With rVV10, we obtain for Li2PbGeTeS2Se (space group Cm, no. 8) (remark: doubtful: it includes the strain energy of another functional's geometry) a mixing energy relative to Li2PbGeS3Se and Li2PbGeTe3Se in the Cm structure of 15.53 meV per atom.